At the r2SCAN meta-GGA level, Hf2Pt2ZnHg (C2/m) (-0.8% (001) biaxial strain) shows a calculated electronic band gap of 0.0 eV.

According to HSE06 hybrid DFT, Zr2PdAu3 (P4mm) has a bulk modulus of 164 GPa.

At the r2SCAN meta-GGA level, WMnRuAl (F-43m) shows an average volume per atom of 13 Å3/atom.

According to GGA-PBEsol, YCu2Al3 (P6/mmm) has a c33 of 218.2 GPa, a c44 of 84.28 GPa, a VRH Poisson's ratio of 0.218, a polycrystalline longitudinal sound velocity of 6.382 km s⁻¹, a v_t (polycrystal) of 3.830 km s⁻¹ and a Debye temperature derived from elastic moduli of 498.4 K.